Computed values

1. GeBiSbSe4, sheet: GGA-PBE (remark: doubtful) work function 4.94 eV
2. SnTiS4, 2D sheet: GGA-PBE (remark: doubtful) work function 6.26 eV
3. ZrTe2 (zirconium ditelluride), 2D sheet: GGA-PBEsol work function 4.96 eV
4. TaSnTiS6, 2D sheet: r2SCAN meta-GGA (remark: doubtful) work function 5.72 eV
5. CoNiO4, sheet: GGA-PBE work function 7.68 eV
6. NbHfS4, 2D sheet, biaxial strain ε_∥ = -2%: DFT-LDA work function 5.59 eV
7. Zr2SnTeS2Se3, 2D sheet: GGA-PBE work function 5.52 eV
8. ZrHfTe2Se2, 2D sheet: GGA-PBE work function 4.84 eV